Simulation summary

An O atom (neighbours Ga at 1.83 Å (which has 4 O), Zn at 1.95 Å (4 O), Zn at 1.95 Å (4 O)) in amorphous In-Ga-Zn-O (In:Ga:Zn = 1:3:6) (pristine, quenched model 3, 1 eV broadening, energies calibrated against the measured ZnO peak) was studied in r2SCAN with a full core hole (remark: such values missed their lab check; a learned potential made the glass), where its O K-edge absorption onset at a cross section of 0.25 Mb equals 532.28 eV, its normalized first moment of the O K-edge XAS spectrum over 528–548 eV equals 538.68 eV, its energy of the 1st of 3 peaks in the oxygen K-edge X-ray absorption spectrum equals 534.4 eV, its O K-edge absorption peak energy (2nd of 3 peaks) equals 536.1 eV and its photon energy at the 3rd of 3 O K-edge absorption maxima equals 544.4 eV.
An O atom (neighbours Ga at 1.87 Å (which has 4 O), In at 2.17 Å (5 O), In at 2.21 Å (6 O); 2.96 Å from the defect) at an O vacancy (charge 0; the missing O was bonded to 1 In, 1 Ga and 2 Zn; nearest metals Ga at 1.7 Å, Zn at 1.8 Å, Zn at 1.9 Å, In at 2.6 Å and Ga at 3.3 Å) in amorphous In-Ga-Zn-O (In:Ga:Zn = 3:1:2) (broadened by 1 eV, energy scale aligned to the experimental peak of ZnO) was studied in LAK with a full core hole on r2SCAN geometries (remark: such values missed their lab check; a learned potential made the glass), where its O K-edge absorption onset at a cross section of 0.25 Mb equals 531.52 eV, its normalized first moment of the O K-edge XAS spectrum over 528–548 eV equals 538.29 eV, its energy of the 1st of 2 peaks in the oxygen K-edge X-ray absorption spectrum equals 534.2 eV and its O K-edge absorption peak energy (2nd of 2 peaks) equals 537.6 eV.
Within r2SCAN with half a core hole, an O atom (neighbours Ga at 1.88 Å (which has 4 O), Ga at 2.00 Å (3 O), Zn at 2.08 Å (4 O), Zn at 2.30 Å (4 O); 2.47 Å from the defect) at an O vacancy (charge 0; the missing O was bonded to 2 Ga and 2 Zn; nearest metals Ga at 1.5 Å, Zn at 1.8 Å, Zn at 1.9 Å, Ga at 2.4 Å and Zn at 3.5 Å) in amorphous InGaZnO₄ cooled from the melt at 3 K/ps (broadened by 1 eV, energy scale aligned to the experimental peak of ZnO) (remark: such values missed their lab check; a learned potential made the glass) is found to have an O K-edge absorption onset at a cross section of 0.25 Mb of 532.27 eV, a normalized first moment of the O K-edge XAS spectrum over 528–548 eV of 538.53 eV and an O K-edge XAS peak position (only peak) of 535.6 eV.
An O atom (neighbours In at 2.05 Å (which has 5 O), In at 2.05 Å (5 O), In at 2.08 Å (6 O)) in amorphous indium zinc oxide with an atomic In:Zn ratio of 1:1 (pristine, quenched model 2, 1 eV broadening, energies calibrated against the measured ZnO peak) was studied in r2SCAN with half a core hole (remark: such values missed their lab check; a learned potential made the glass), where its O K-edge absorption onset at a cross section of 0.25 Mb equals 531.59 eV, its normalized first moment of the O K-edge XAS spectrum over 528–548 eV equals 538.64 eV, its energy of the 1st of 2 peaks in the oxygen K-edge X-ray absorption spectrum equals 538.6 eV and its O K-edge absorption peak energy (2nd of 2 peaks) equals 545.1 eV.
An O atom (of a hydroxyl; neighbours Zn at 2.12 Å (which has 4 O), In at 2.22 Å (6 O), In at 2.23 Å (5 O); H at 0.975 Å; 0.97 Å from the defect) at interstitial H (charge +1; as a hydroxyl; nearest metals In at 2.5 Å, Zn at 2.6 Å, In at 2.8 Å, In at 2.8 Å and Zn at 2.8 Å) in amorphous In-Ga-Zn oxide (In:Ga:Zn = 3:1:1) (1 eV broadening, energy scale calibrated to ZnO's measured peak) was studied in r2SCAN with a full core hole (remark: such values missed their lab check; a learned potential made the glass; includes a lasting rearrangement of the glass), where its O K-edge absorption onset at a cross section of 0.25 Mb equals 533.23 eV, its normalized first moment of the O K-edge XAS spectrum over 528–548 eV equals 539.57 eV, its energy of the 1st of 3 peaks in the oxygen K-edge X-ray absorption spectrum equals 535.5 eV, its O K-edge absorption peak energy (2nd of 3 peaks) equals 539.5 eV and its photon energy at the 3rd of 3 O K-edge absorption maxima equals 541.3 eV.
An O atom (neighbours Ga at 1.94 Å (which has 5 O), Ga at 2.00 Å (5 O), In at 2.18 Å (5 O), In at 2.22 Å (6 O)) in amorphous In-Ga-Zn-O (In:Ga:Zn = 4:2:3) (pristine, quenched model 1, 1 eV broadening, energies calibrated against the measured ZnO peak) was studied in LAK with a full core hole on r2SCAN geometries (remark: such values missed their lab check; a learned potential made the glass), where its O K-edge absorption onset at a cross section of 0.25 Mb equals 532.21 eV, its normalized first moment of the O K-edge XAS spectrum over 528–548 eV equals 538.92 eV, its energy of the 1st of 4 peaks in the oxygen K-edge X-ray absorption spectrum equals 534.0 eV, its O K-edge absorption peak energy (2nd of 4 peaks) equals 537.8 eV, its photon energy at the 3rd of 4 O K-edge absorption maxima equals 541.1 eV and its location of the 4th of 4 maxima in the O K-edge absorption cross-section equals 547.1 eV.
An O atom (neighbours Ga at 1.83 Å (which has 4 O), Ga at 1.86 Å (4 O), Ga at 1.96 Å (5 O)) in amorphous indium gallium oxide with an atomic In:Ga ratio of 1:1 (pristine, quenched model 3, 1 eV broadening, energies calibrated against the measured ZnO peak) was studied in LAK with a full core hole on r2SCAN geometries (remark: such values missed their lab check; a learned potential made the glass), where its O K-edge absorption onset at a cross section of 0.25 Mb equals 533.05 eV, its normalized first moment of the O K-edge XAS spectrum over 528–548 eV equals 538.66 eV, its energy of the 1st of 2 peaks in the oxygen K-edge X-ray absorption spectrum equals 535.6 eV and its O K-edge absorption peak energy (2nd of 2 peaks) equals 543.2 eV.
Within r2SCAN with half a core hole, an O atom (neighbours Zn at 1.90 Å (which has 4 O), In at 2.09 Å (6 O), In at 2.15 Å (7 O)) in amorphous In-Ga-Zn-O (In:Ga:Zn = 2:1:1) (pristine, quenched model 2, 1 eV broadening, energies calibrated against the measured ZnO peak) (remark: such values missed their lab check; a learned potential made the glass) is found to have an O K-edge absorption onset at a cross section of 0.25 Mb of 531.41 eV, a normalized first moment of the O K-edge XAS spectrum over 528–548 eV of 538.57 eV, an energy of the 1st of 4 peaks in the oxygen K-edge X-ray absorption spectrum of 533.2 eV, an O K-edge absorption peak energy (2nd of 4 peaks) of 539.1 eV, a photon energy at the 3rd of 4 O K-edge absorption maxima of 543.3 eV and a location of the 4th of 4 maxima in the O K-edge absorption cross-section of 546.0 eV.
An O atom (neighbours Ga at 1.84 Å (which has 4 O), Zn at 1.99 Å (4 O), Zn at 2.02 Å (4 O)) in amorphous In-Ga-Zn-O (In:Ga:Zn = 1:1:4) (pristine, quenched model 1, 1 eV broadening, energies calibrated against the measured ZnO peak) was studied in r2SCAN with a full core hole (remark: such values missed their lab check; a learned potential made the glass), where its O K-edge absorption onset at a cross section of 0.25 Mb equals 531.85 eV, its normalized first moment of the O K-edge XAS spectrum over 528–548 eV equals 538.75 eV, its energy of the 1st of 4 peaks in the oxygen K-edge X-ray absorption spectrum equals 534.0 eV, its O K-edge absorption peak energy (2nd of 4 peaks) equals 537.0 eV, its photon energy at the 3rd of 4 O K-edge absorption maxima equals 539.1 eV and its location of the 4th of 4 maxima in the O K-edge absorption cross-section equals 542.4 eV.
Within r2SCAN with a full core hole, an O atom (neighbours Ga at 1.84 Å (which has 4 O), Ga at 1.89 Å (4 O), In at 2.17 Å (5 O); 2.66 Å from the defect) at an O vacancy (charge 0; the missing O was bonded to 3 Ga; nearest metals Ga at 1.6 Å, Ga at 1.6 Å, Ga at 2.4 Å, Ga at 3.2 Å and Zn at 3.4 Å) in amorphous In-Ga-Zn oxide (In:Ga:Zn = 1:2:1) (1 eV broadening, energy scale calibrated to ZnO's measured peak) (remark: such values missed their lab check; a learned potential made the glass) is found to have an O K-edge absorption onset at a cross section of 0.25 Mb of 532.18 eV, a normalized first moment of the O K-edge XAS spectrum over 528–548 eV of 538.59 eV, an energy of the 1st of 5 peaks in the oxygen K-edge X-ray absorption spectrum of 533.4 eV, an O K-edge absorption peak energy (2nd of 5 peaks) of 535.7 eV, a photon energy at the 3rd of 5 O K-edge absorption maxima of 537.3 eV and a location of the 4th of 5 maxima in the O K-edge absorption cross-section of 540.4 eV.
A random O atom in amorphous In-Ga-Zn-O (In:Ga:Zn = 1:3:2) (free of defects) was studied in r2SCAN with half a core hole (remark: such values missed their lab check; a learned potential made the glass), where its mean O K-edge absorption onset over 32 sites (cross-section threshold 0.25 Mb, 1 eV broadening, calibrated to the measured ZnO peak) equals 532.36 eV, its min E_onset of the O K edge (32 sites, σ_abs = 0.25 Mb, broadening 1 eV, aligned to exp. ZnO peak) equals 531.18 eV, its O K-edge onset (σ = 0.25 Mb, 1 eV broadening, calibrated to expt. ZnO peak, max. of 32 sites) equals 533.35 eV, its spread (1 s.d.) of the X-ray absorption onset at the oxygen K edge among 32 sites equals 0.59 eV, its mean O K-edge onset energy of the 8 sites coordinated by 2 Ga and 1 Zn (at a cross section of 0.25 Mb, 1 eV broadening, aligned to the experimental ZnO peak) equals 532.71 eV and its ⟨E_onset⟩ of the O K edge (mean of 6 sites coordinated to 3 Ga, σ_abs = 0.25 Mb, broadening 1 eV, aligned to exp. ZnO peak) equals 533.03 eV.
An O atom (neighbours Zn at 1.99 Å (which has 3 O), Zn at 2.02 Å (4 O), In at 2.13 Å (6 O), In at 2.30 Å (6 O)) in amorphous indium zinc oxide with an atomic In:Zn ratio of 1:3 (pristine, quenched model 4, 1 eV broadening, energies calibrated against the measured ZnO peak) was studied in r2SCAN with a full core hole (remark: such values missed their lab check; a learned potential made the glass), where its O K-edge absorption onset at a cross section of 0.25 Mb equals 532.02 eV, its normalized first moment of the O K-edge XAS spectrum over 528–548 eV equals 538.22 eV, its energy of the 1st of 2 peaks in the oxygen K-edge X-ray absorption spectrum equals 534.2 eV and its O K-edge absorption peak energy (2nd of 2 peaks) equals 539.0 eV.
An O atom (neighbours In at 2.06 Å (which has 4 O), In at 2.20 Å (6 O), In at 2.20 Å (6 O), In at 2.42 Å (5 O); 2.83 Å from the defect) at an O vacancy (charge 0; the missing O was bonded to 2 In and 1 Ga; nearest metals Ga at 1.8 Å, In at 2.1 Å, In at 2.6 Å, In at 3.1 Å and In at 3.2 Å) in amorphous In-Ga-Zn-O (In:Ga:Zn = 10:1:1) (broadened by 1 eV, energy scale aligned to the experimental peak of ZnO) was studied in r2SCAN with a full core hole (remark: such values missed their lab check; a learned potential made the glass; it may ionize in a larger cell), where its O K-edge absorption onset at a cross section of 0.25 Mb equals 531.29 eV, its normalized first moment of the O K-edge XAS spectrum over 528–548 eV equals 538.15 eV, its energy of the 1st of 3 peaks in the oxygen K-edge X-ray absorption spectrum equals 533.5 eV, its O K-edge absorption peak energy (2nd of 3 peaks) equals 539.0 eV and its photon energy at the 3rd of 3 O K-edge absorption maxima equals 541.8 eV.
An O atom (neighbours Ga at 1.92 Å (which has 4 O), In at 2.07 Å (5 O), In at 2.24 Å (6 O)) in amorphous indium gallium oxide with an atomic In:Ga ratio of 3:1 (pristine, quenched model 3, 1 eV broadening, energies calibrated against the measured ZnO peak) was studied in LAK with a full core hole on r2SCAN geometries (remark: such values missed their lab check; a learned potential made the glass), where its O K-edge absorption onset at a cross section of 0.25 Mb equals 531.59 eV, its normalized first moment of the O K-edge XAS spectrum over 528–548 eV equals 537.92 eV, its energy of the 1st of 3 peaks in the oxygen K-edge X-ray absorption spectrum equals 533.3 eV, its O K-edge absorption peak energy (2nd of 3 peaks) equals 535.2 eV and its photon energy at the 3rd of 3 O K-edge absorption maxima equals 537.5 eV.
An O atom (neighbours Zn at 1.97 Å (which has 4 O), Zn at 2.00 Å (4 O), Zn at 2.01 Å (4 O), Zn at 2.03 Å (4 O)) in amorphous In-Ga-Zn-O (In:Ga:Zn = 1:1:2) (pristine, quenched model 3, 1 eV broadening, energies calibrated against the measured ZnO peak) was studied in r2SCAN with half a core hole (remark: such values missed their lab check; a learned potential made the glass), where its O K-edge absorption onset at a cross section of 0.25 Mb equals 532.32 eV, its normalized first moment of the O K-edge XAS spectrum over 528–548 eV equals 538.59 eV, its energy of the 1st of 2 peaks in the oxygen K-edge X-ray absorption spectrum equals 536.7 eV and its O K-edge absorption peak energy (2nd of 2 peaks) equals 539.7 eV.
Within r2SCAN with half a core hole, an O atom (neighbours Zn at 1.96 Å (which has 4 O), Zn at 2.06 Å (5 O), Zn at 2.10 Å (5 O), In at 2.15 Å (6 O)) in amorphous In-Ga-Zn oxide (In:Ga:Zn = 5:1:6) (defect-free, quenched sample 1, 1 eV broadening, energy scale calibrated to ZnO's measured peak) (remark: such values missed their lab check; a learned potential made the glass) is found to have an O K-edge absorption onset at a cross section of 0.25 Mb of 531.41 eV, a normalized first moment of the O K-edge XAS spectrum over 528–548 eV of 538.72 eV, an energy of the 1st of 3 peaks in the oxygen K-edge X-ray absorption spectrum of 533.2 eV, an O K-edge absorption peak energy (2nd of 3 peaks) of 539.4 eV and a photon energy at the 3rd of 3 O K-edge absorption maxima of 545.8 eV.
An O atom (neighbours Zn at 1.98 Å (which has 4 O), Zn at 1.98 Å (4 O), Zn at 2.00 Å (4 O), In at 2.16 Å (6 O)) in amorphous In-Ga-Zn oxide (In:Ga:Zn = 5:1:3) (defect-free, quenched sample 1, 1 eV broadening, energy scale calibrated to ZnO's measured peak) was studied in r2SCAN with half a core hole (remark: such values missed their lab check; a learned potential made the glass), where its O K-edge absorption onset at a cross section of 0.25 Mb equals 531.62 eV, its normalized first moment of the O K-edge XAS spectrum over 528–548 eV equals 538.73 eV, its energy of the 1st of 2 peaks in the oxygen K-edge X-ray absorption spectrum equals 534.5 eV and its O K-edge absorption peak energy (2nd of 2 peaks) equals 537.9 eV.
Within LAK with a full core hole on r2SCAN geometries, the mean spectrum of 32 random O atoms in amorphous In-Ga-Zn oxide (In:Ga:Zn = 2:2:1) (defect-free, 1 eV broadening, energy scale calibrated to ZnO's measured peak) (remark: such values missed their lab check; a learned potential made the glass) is found to have an O K-edge absorption onset at a cross section of 0.25 Mb of 531.73 eV, a normalized first moment of the O K-edge XAS spectrum over 528–548 eV of 538.41 eV and an O K-edge XAS peak position (only peak) of 533.9 eV.
An O atom (neighbours In at 2.03 Å (which has 5 O), In at 2.09 Å (5 O), In at 2.19 Å (6 O); 2.68 Å from the defect) at an O vacancy (charge +2; the missing O was bonded to 3 In and 1 Ga; nearest metals Ga at 2.1 Å, In at 2.5 Å, In at 2.5 Å, In at 2.6 Å and Zn at 2.8 Å) in amorphous In-Ga-Zn-O (In:Ga:Zn = 4:1:1) (broadened by 1 eV, energy scale aligned to the experimental peak of ZnO) was studied in r2SCAN with half a core hole (remark: such values missed their lab check; a learned potential made the glass), where its O K-edge absorption onset at a cross section of 0.25 Mb equals 530.52 eV, its normalized first moment of the O K-edge XAS spectrum over 528–548 eV equals 538.23 eV, its energy of the 1st of 2 peaks in the oxygen K-edge X-ray absorption spectrum equals 532.0 eV and its O K-edge absorption peak energy (2nd of 2 peaks) equals 538.4 eV.